Computed values

We ran rev-vdW-DF2 on SiCl₃F on the Si/Ti-terminated (0001) surface of Ti₅Si₃ (remark: the program warned about an electronic state) and found that its shortest bond from adsorbate Si to surface Ti is 2.73 Å, its shortest bond from adsorbate Cl to surface Ti is 2.39 Å, its F-Si bond length within the adsorbate is 1.62 Å and its longest Si-Cl bond length within the adsorbate is 2.40 Å.